DFT results

At the r²SCAN+SOC level, a nanosheet of Sn2BiPCl2 (remark: doubtful) shows a conduction band minimum below the vacuum level of 4.04 eV.
According to DFT-PBEsol, a nanosheet of MoWS4 has a conduction band minimum below the vacuum level of 4.04 eV.
According to HSE06@PBE, a nanosheet of Si3C5 (-0.8% biaxial strain in its plane) (remark: doubtful) has a conduction band minimum below the vacuum level of 3.86 eV.
At the WC level, a sheet of Ga4TeSeS2 (remark: doubtful) shows a conduction band minimum below the vacuum level of 3.63 eV.
At the DFT-PBEsol level, a nanosheet of BiGe2SbS5 (+2.25% biaxial strain in its plane) (remark: doubtful) shows a conduction band minimum below the vacuum level of 5.34 eV.
At the DFT-PBE level, a sheet of GeSb2Te4 (remark: doubtful) shows a conduction band minimum below the vacuum level of 4.26 eV.
At the rSCAN level, a sheet of PbI2 shows a conduction band minimum below the vacuum level of 3.86 eV.
According to HSEsol, a nanosheet of InGaS2 (+1% biaxial strain in its plane) (remark: doubtful) has a conduction band minimum below the vacuum level of 4.34 eV.
According to DFT-PBE, a sheet of V2Se3Te (+2.4% biaxial strain in its plane) (remark: doubtful) has a conduction band minimum below the vacuum level of 4.97 eV.
At the rSCAN level, a nanosheet of In2TeSe (-2% biaxial strain in its plane) (remark: doubtful) shows a conduction band minimum below the vacuum level of 4.07 eV.
At the PBE+U level, a nanosheet of Cr4S3OBr4 (+0.5% biaxial strain in its plane) (remark: doubtful) shows a conduction band minimum below the vacuum level of 5.33 eV.
At the DFT-PBEsol level, a nanosheet of As4Se3S3 (+2% uniaxial strain along a shortest lattice vector) (remark: doubtful: it relaxed to a cell whose proportions differ from the given one's by over 8%) shows a conduction band minimum below the vacuum level of 3.70 eV.